DFT results

Formula	Symmetry	Method	Result
HgCeLi2Se4	P2/m	r2SCAN shifted to the HSE06 gap	long-wavelength refractive index 3.07; high-frequency dielectric constant 9.44; n(589 nm) 3.23; long-wavelength birefringence 0.239; birefringence at 589 nm 0.834; optical absorption edge at 1 μm⁻¹ (direct transitions only) 1.10 eV
SnY2Cl8	C2/m	r2SCAN+rVV10 shifted to the HSE06 gap	long-wavelength refractive index 1.99; high-frequency dielectric constant 3.96; n(589 nm) 2.05; long-wavelength birefringence 0.143; birefringence at 589 nm 0.160; Abbe coefficient 22